With PBEsol, we obtain for monoclinic Nb2ZrHfO8 (No. 6) a mass density of 7.396 g/cc, an avg. NN distance r_NN of 2.065 Å, a lattice constant a of 5.348 Å, a unit cell dimension b of 3.279 Å, a unit-cell edge length c of 7.808 Å and an angle β between the conventional lattice vectors a and c of 106.9 deg.
Calculations on monoclinic SnMg4SiO8 (No. 10) with PBE yield a mass density of 4.280 g/cc, an avg. NN distance r_NN of 1.956 Å, a lattice constant a of 5.124 Å, a unit cell dimension b of 2.973 Å, a unit-cell edge length c of 9.482 Å and an angle β between the conventional lattice vectors a and c of 92.42 deg.
Calculations on GeSb2Te4 (I-4m2) with PBE yield a mass density of 6.095 g/cc, an avg. NN distance r_NN of 3.021 Å, a lattice constant a of 6.101 Å, a unit-cell edge length c of 12.10 Å and an average Sb-site bond length (6 nearest neighbors) of 3.058 Å. Experimentally, GeSb2Te4 (stable, layered, R-3m) has a density of 6.467 g/cm³ (calculated from lattice parameters).
Calculations on cubic Y2Mg3Sb4 (No. 215) with r²SCAN yield a mass density of 3.850 g/cc, an avg. NN distance r_NN of 2.932 Å, a lattice constant a of 6.827 Å and an average Sb-site bond length (5 nearest neighbors) of 2.948 Å.
Calculations on cubic ZrSi2 (zirconium disilicide) (No. 225) with r²SCAN yield a mass density of 3.936 g/cc, an avg. NN distance r_NN of 2.723 Å, a lattice constant a of 6.289 Å and a smallest separation between any zirconium atom and another atom of 2.723 Å. In experiments on ZrSi2 (C49, Cmcm), the density is 4.9 g/cm³ (x-ray).
Calculations on rhombohedral MoTiN (No. 160) with PBE yield a mass density of 7.098 g/cc, an avg. NN distance r_NN of 2.088 Å, a lattice constant a of 2.990 Å, a unit-cell edge length c of 14.31 Å and an average Ti-site bond length (3 nearest neighbors) of 2.073 Å.
With PBEsol, we obtain for CuAu-I ordered InGaAs2 (P-4m2) a mass density of 5.469 g/cc, an avg. NN distance r_NN of 2.513 Å, a lattice constant a of 4.146 Å, a unit-cell edge length c of 5.906 Å and an average As-site bond length (4 nearest neighbors) of 2.547 Å.
Calculations on 2H-MoSSe (No. 186) with r2SCAN+D3(BJ) yield a mass density of 6.005 g/cc and an avg. NN distance r_NN of 2.445 Å.
With PBEsol, we obtain for cubic Ta6GeSi (No. 200) (+0.5% (110) biaxial strain) a mass density of 14.86 g/cc, an avg. NN distance r_NN of 2.604 Å, a shortest Ge–neighbor distance in the first coordination shell of 2.843 Å, a longest Ge–X distance (X = first-shell neighbor) of 2.862 Å and a strain component in the direction normal to (110) of -0.504 %.
With PBEsol, we obtain for monoclinic GeTi5C5Sn (No. 8) a mass density of 5.823 g/cc, an avg. NN distance r_NN of 2.093 Å, a lattice constant a of 5.621 Å, a unit cell dimension b of 9.634 Å, a unit-cell edge length c of 5.495 Å and an angle β between the conventional lattice vectors a and c of 109.9 deg.
With rev-vdW-DF2, we obtain for monoclinic SnGe3O4 (No. 6) a mass density of 4.971 g/cc, an avg. NN distance r_NN of 1.960 Å, a lattice constant a of 4.629 Å, a unit cell dimension b of 3.147 Å, a unit-cell edge length c of 9.186 Å and an angle β between the conventional lattice vectors a and c of 90.67 deg.
Calculations on rhombohedral Cu2LaSi (No. 166) with PBEsol yield a mass density of 6.803 g/cc, an avg. NN distance r_NN of 2.552 Å, a lattice constant a of 4.062 Å and an average Cu-site bond length (6 nearest neighbors) of 2.474 Å.